Simulation summary

| Formula | Space group | System | Functional | Magnetic moment of Si in the lowest-energy state [Bohr magnetons] | Relaxation volume Ω_rel of the lowest-energy state [Å³] | Minimum Si-Hf distance in the ground state [Å] |
|---|---|---|---|---|---|---|
| CHf | Fm-3m, cubic | Si diffusion by exchange with a vacancy, substitutional on the C site, paired with V_C | r2SCAN | 0 | 12.3 | 2.46 |